When ZrICl in C2/m is calculated with DFT-r2SCAN (remark: or more), the largest principal value of the conduction-band effective mass tensor is 50 mₑ.

When MgTiN2 in Pmmn is calculated with a calculation of effective masses (r2SCAN on HSE06's structure, without spin-orbit coupling) (remark: or more), the largest principal value of the conduction-band effective mass tensor is 50 mₑ.

When B3PS2 in R3m is calculated with a calculation of effective masses (r2SCAN on HSE06's structure, without spin-orbit coupling) (remark: or more), the largest principal value of the conduction-band effective mass tensor is 50 mₑ.

When Li5CdO3 in P2/c is calculated with a calculation of effective masses (r2SCAN on HSE06's structure, without spin-orbit coupling) (remark: or more), the largest principal value of the conduction-band effective mass tensor is 50 mₑ.

We ran r2SCAN+D4 on Zr2COI2 in P2/c (remark: or more) and found that its largest principal value of the conduction-band effective mass tensor is 50 mₑ.

When Na2SrTa2O7 in I4/mmm is calculated with DFT-r2SCAN (remark: or more), the largest principal value of the conduction-band effective mass tensor is 50 mₑ.

We ran r2SCAN+D4 on LiGe2Cl3 in P-3m1 (remark: or more) and found that its largest principal value of the conduction-band effective mass tensor is 50 mₑ and its m_h* along the heaviest direction is 50 mₑ.

When RbMg2Ta3O10 in P4/mmm is calculated with a calculation of effective masses (r2SCAN on HSE06's structure, without spin-orbit coupling) (remark: or more), the largest principal value of the conduction-band effective mass tensor is 50 mₑ and the m_h* along the heaviest direction is 50 mₑ.

We ran DFT-r2SCAN on ScOBr in Pmmn (remark: or more) and found that its largest principal value of the conduction-band effective mass tensor is 50 mₑ and its m_h* along the heaviest direction is 50 mₑ.

When PbTi2O5 in Pmmn is calculated with DFT-r2SCAN (remark: or more), the largest principal value of the conduction-band effective mass tensor is 50 mₑ.

We ran r2SCAN+U on Na2MnI2Br2 in Cmmm (remark: or more) and found that its largest principal value of the conduction-band effective mass tensor is 50 mₑ and its m_h* along the heaviest direction is 50 mₑ.

We ran DFT-r2SCAN on Si15N19 in C2/m (remark: or more) and found that its largest principal value of the conduction-band effective mass tensor is 50 mₑ and its m_h* along the heaviest direction is 50 mₑ.